{"compound": "(-111)-oriented monoclinic ZrO2 after surface hydroxylation (4.5 × 10¹⁴ OH/cm² in bridging sites)", "system": "surface O atom (bonded to H and 2 Zr, and to Co of the adsorbate; donating an H bond to O; 0.3 Å below the adsorbate-free surface's top heavy atom) beside reacted dicobalt hexacarbonyl tert-butylacetylene (rearranged), coverage 0.75 × 10¹⁴ cm⁻²", "method": "r2SCAN ΔSCF on r2SCAN+rVV10 geometries", "remark": "its lab check passed, but had no case like this; other products may be lower", "O 1s BE (vs. E_vac of the adsorbate-free surface, one-point calibration to experiment) [eV]": 536.37, "O 1s CLS relative to the substrate component [eV]": 1.71, "initial-state component of the O 1s binding energy shift with respect to the substrate line [eV]": 1.16, "O 1s final-state shift vs. the substrate line [eV]": 0.55}
{"compound": "hydroxylated monoclinic HfO2(-111) surface (2.3 terminal OH/nm², 2.3 bridging OH/nm²)", "system": "surface O atom (bonded to 3 Hf, and to Si of the adsorbate; 0.9 Å below the adsorbate-free surface's top heavy atom) beside intact adsorbed SiH2(NEt2)2, coverage 0.57 × 10¹⁴ cm⁻²", "method": "r2SCAN ΔSCF on r2SCAN+rVV10 geometries", "remark": "its lab check passed, but had no case like this", "O 1s BE (vs. E_vac of the adsorbate-free surface, one-point calibration to experiment) [eV]": 536.07, "O 1s CLS relative to the substrate component [eV]": 0.87, "initial-state component of the O 1s binding energy shift with respect to the substrate line [eV]": 0.53, "O 1s final-state shift vs. the substrate line [eV]": 0.34}
{"compound": "bare β-Ga2O3(010)", "system": "surface O atom (bonded to 4 Ga; 1.6 Å below the adsorbate-free surface's top heavy atom) beside reacted H2S (split into SH (on Ga) and H (on O)), coverage 0.73 per nm²", "method": "PBEsol ΔSCF on r2SCAN+rVV10 geometries", "remark": "its lab check passed, but had no case like this; the surface is metastable, as it has a lower form; other products may be lower", "O 1s BE (vs. E_vac of the adsorbate-free surface, one-point calibration to experiment) [eV]": 536.90, "O 1s CLS relative to the substrate component [eV]": 0.48}
{"compound": "hydroxylated wurtzite ZnO(0001) (5.6 bridging OH/nm²)", "system": "O atom (bonded to C; 3.7 Å above the adsorbate-free surface's top heavy atom; one of 3 alike) of intact adsorbed Mo(CO)6, coverage 0.92 × 10¹⁴ cm⁻²", "method": "HSE06 ΔSCF on r2SCAN+rVV10 geometries", "remark": "its lab check passed, but had no case like this; the slab has an unscreened polarization field; the slab's own field lowers the top's lines by roughly 0.2 eV against the substrate's; a bond of the surface opens", "O 1s BE (vs. E_vac of the adsorbate-free surface, one-point calibration to experiment) [eV]": 536.31, "O 1s CLS relative to the substrate component [eV]": 3.19}
{"compound": "hydroxylated α-quartz SiO2(10-10) with 7.6 vicinal silanol groups per nm²", "system": "surface O atom (bonded to Si; accepting an H bond from N, accepting an H bond from O; 0.4 Å below the adsorbate-free surface's top heavy atom) beside reacted SiMe3(NMe2) (turned into C5H16NSi (with H from the slab, with no bond to the surface)), coverage 0.76 × 10¹⁴ cm⁻²", "method": "r2SCAN ΔSCF on r2SCAN+rVV10 geometries", "remark": "its lab check passed, but had no case like this; other products may be lower", "O 1s BE (vs. E_vac of the adsorbate-free surface, one-point calibration to experiment) [eV]": 536.11, "O 1s CLS relative to the substrate component [eV]": -2.01, "initial-state component of the O 1s binding energy shift with respect to the substrate line [eV]": -1.53, "O 1s final-state shift vs. the substrate line [eV]": -0.48}
{"compound": "clean Al(111) surface", "system": "O atom (in H2O; bonded to 2 H, and to Al of the surface) of reacted H2O2 (split into H2O (on Al) and O (on Al)), coverage 0.91 × 10¹⁴ cm⁻²", "method": "RPBE ΔSCF on r2SCAN+rVV10 geometries", "remark": "its lab check passed, but had no case like this; other products may be lower", "O 1s binding energy (referenced to the Fermi level, calibrated to one measured line) [eV]": 534.52}
{"compound": "chlorinated (0001) surface of α-Al2O3 carrying 5.1 terminal (singly bonded) Cl and 5.1 bridging OH per nm²", "system": "surface O atom (bonded to 3 Al, and to Zn of the adsorbate; 2.7 Å below the adsorbate-free surface's top heavy atom; one of 2 alike) beside the adsorbed product of the step O-H* + ZnEt2 → O-ZnEt* + C2H6, coverage 0.73 × 10¹⁴ cm⁻²", "method": "PBEsol ΔSCF on r2SCAN+rVV10 geometries", "remark": "its lab check passed, but had no case like this; the product may have lower forms", "O 1s BE (vs. E_vac of the adsorbate-free surface, one-point calibration to experiment) [eV]": 538.01, "O 1s CLS relative to the substrate component [eV]": -0.04}
{"compound": "amorphous InGaZnO4 with 6.9 OH per nm²", "system": "surface O atom (bonded to 2 Zn, and to Hf of the adsorbate; accepting an H bond from O; 1.7 Å below the adsorbate-free surface's top heavy atom) beside the adsorbed product of the step O-H* + O-Hf(NMe2)3* → (O)2Hf(NMe2)2* + HNMe2 (earlier: Hf(NMe2)4 binds at O-H and loses NMe2 as HNMe2), coverage 0.86 per nm²", "method": "HSE06 ΔSCF on r2SCAN+rVV10 geometries", "remark": "its lab check passed, but had no case like this; one small patch, and a learned potential made the glass; the surface is metastable, as it has a lower form; the product may have lower forms", "O 1s BE (vs. E_vac of the adsorbate-free surface, one-point calibration to experiment) [eV]": 534.34, "O 1s CLS relative to the substrate component [eV]": -0.20}